First-principles data

Co2ZrSi2 (100) in I4/mmm, no. 139 (3.7 Å film) was studied in MACE-MPA-0 (machine-learned potential), where its surface energy equals 2.30 J/m2.